Experiment gives unstrained Au (Fm-3m) a plasma energy of 8.7 eV, a plasma energy of 9.1 eV (Drude model parameter) and a plasma energy of 9.01 eV (unscreened Drude value). We ran r2SCAN+D4 on cubic Au (Fm-3m) (ε_[111] = +0.75%, uniaxial) and found that its N(E) within ~0.2 eV of EF is 0.269 states/eV per atom, its average Fermi velocity is 14.27 10⁵ m/s, its intraband plasma frequency ωp (isotropic average) is 9.198 eV, its intraband plasma frequency ωp (E ∥ ab) is 9.217 eV, its c-axis unscreened plasma energy is 9.161 eV and its orientationally averaged ρλ figure of merit is 8.427 10⁻¹⁶ Ω m².